Al diffusion along the coincidence interface of Ru(0001) with Ta-terminated WC-type TaN(0001), 16:13 coincidence cell, rotation angle 13.9°, TaN strained by 2.2% and 2.2% by DFT-r2SCAN (remark: this method missed its lab check; an idealized interface) => relative energy of substitutional Al, referenced to the most stable Al state there 0.00 eV, energy of substitutional Al paired with an Ru-site vacancy, relative to the lowest-energy Al state there 1.31 eV